{"formula": "Cu₂SnCdO₄", "sg": "C2, #5", "xc": "r²SCAN+D3(BJ)", "net moment [μB per atom]": 0.12}
{"formula": "MnCoNi6", "sg": "P4/mmm", "xc": "DFT (PBE)", "energy of formation [eV per atom]": -0.05}
{"formula": "In2GaAlS6", "sg": "Cm", "case": "+3% biaxial strain in the (010) plane, other dimensions held", "xc": "DFT (PBEsol)", "theoretical smallest direct gap [eV]": 1.444}
{"formula": "boron nitride (BN)", "sg": "P6̄m2, #187", "case": "under uniaxial strain of -0.5% in the [112̄0] direction", "xc": "rev-vdW-DF2", "energy relative to the unstrained cell [meV/atom]": 0.623, "uniaxial stress, positive in tension [GPa]": -4.264}
{"formula": "ScAlN2", "sg": "Imma", "xc": "DFT (PBEsol)", "volume [Å³ per atom]": 9.8}
{"formula": "RuCo", "sg": "Cmme, #67", "xc": "DFT (PBE)", "density [g/cm³]": 10.27, "mean distance to the nearest neighbour [Å]": 2.484, "lattice constant a [Å]": 2.721, "lattice constant b [Å]": 4.423, "lattice constant c [Å]": 8.599, "mean distance from the Ru site to its 8 nearest neighbours [Å]": 2.601}
{"formula": "K₃IBr₂", "sg": "P3̄m1, #164", "xc": "DFT-LDA", "remark": "without LO-TO splitting", "top optical phonon [cm⁻¹]": 159}
{"formula": "WC-type chromium monocarbide", "sg": "P6̄m2, #187", "xc": "DFT (PBEsol)", "density of states within about 0.2 eV of the Fermi level [states/eV per atom]": 0.314, "mean Fermi velocity [10⁵ m/s]": 3.813}
{"formula": "wurtzite ZnS", "sg": "P63mc", "case": "-2.4% biaxial strain in the (0001) plane", "xc": "HSE06@PBE", "theoretical band gap [eV]": 3.24, "observed": "unstrained ZnS (2H, P63mc): band gap = 3.91 eV (2 K, gap at Gamma)"}
{"formula": "NbNiSi", "sg": "F-43m", "case": "-0.75% biaxial strain in the (111) plane", "xc": "LDA (VWN)", "density of states within about 0.2 eV of the Fermi level [states/eV per atom]": 0.892, "mean Fermi velocity [10⁵ m/s]": 3.240}
{"formula": "MoHfS₃Te", "sg": "P3m1, #156", "xc": "PBE+D3(BJ)", "resistivity times mean free path, ρλ (along c) [10⁻¹⁶ Ω m²]": 1149}
{"formula": "ordered Ba₀.₅Sr₀.₅TiO₃", "sg": "Amm2, #38", "case": "under uniaxial strain of +3% in the [010] direction", "xc": "rigid-ion Morse (force field)", "remark": "doubtful", "energy relative to the unstrained cell [meV/atom]": 4.509, "uniaxial stress, positive in tension [GPa]": 3.782}
{"formula": "MgNa", "sg": "Pmmn, #59", "xc": "DFT (PBEsol)", "remark": "without LO-TO splitting", "top optical phonon [cm⁻¹]": 202}
{"formula": "LiHgTe", "sg": "Pnma, #62", "xc": "PET-OMat-S (machine-learned potential)", "volume [Å³ per atom]": 25.0}
{"formula": "ordered Cd₀.₂₅Zn₀.₇₅S₀.₇₅Se₀.₂₅", "sg": "P3m1, #156", "case": "+3% isotropic strain within the (0001) plane", "xc": "vdW-DF", "energy relative to the unstrained cell [meV/atom]": 12.92, "mean in-plane stress, positive in tension [GPa]": 2.705}
{"formula": "Mo₂NbY", "sg": "P2/m, #10", "xc": "DFT (PBEsol)", "density [g/cm³]": 8.439, "mean distance to the nearest neighbour [Å]": 2.736, "lattice constant a [Å]": 2.900, "lattice constant b [Å]": 4.395, "lattice constant c [Å]": 5.846, "β of the conventional cell [°]": 99.30}